{"formula": "Cd2CuInSe4", "sg": "Cm", "xc": "PET-MAD-S 1.6 (machine-learned potential)", "atomic volume [A^3/atom]": 27}
{"formula": "MoS2Se2V", "sg": "R3m", "xc": "r2SCAN+D3(BJ)", "density of states within about 0.2 eV of the Fermi energy [states/eV per atom]": 0.163, "spin polarization near EF [%]": -63.44, "maximum spin magnetic moment on a single atom [μ_B]": 1.013}